PBEsol on HSE06 geometries predicts that interstitial O (charge +1; spin moment 1 μB; 0.6 Å into the amorphous Si3N4 from the interface; nearest its centre are O at 0.0 Å, Si at 1.6 Å and Si at 1.6 Å) in a stack of Si3N4 capped with SiO2 (remark: atoms' shifts narrowly missed their lab check; one small model of the interface) has an initial-state N 1s binding-energy shift caused by the defect (one atom 3.0 Å from the defect's centre) of 0.70 eV, an initial-state O 1s binding-energy shift caused by the defect (one atom 3.3 Å from the defect's centre) of 0.24 eV, an initial-state Si 2p binding-energy shift caused by the defect (one atom 3.3 Å from the defect's centre) of 0.61 eV, an initial-state N 1s binding-energy shift caused by the defect (one atom 3.4 Å from the defect's centre) of 2.89 eV, an initial-state N 1s binding-energy shift caused by the defect (one atom 3.6 Å from the defect's centre) of 0.87 eV and an initial-state Si 2p binding-energy shift caused by the defect (one atom 3.6 Å from the defect's centre) of 0.56 eV.